Simulation summary

crystal & space group & theory & mixing energy relative to Hg$_3$SSe$_2$ and Hg$_3$STe$_2$ in the Cmc21 structure [meV/atom] \\
\hline
monoclinic Hg3STeSe & P2_1, no. 4 & r²SCAN+rVV10 & 2.170 \\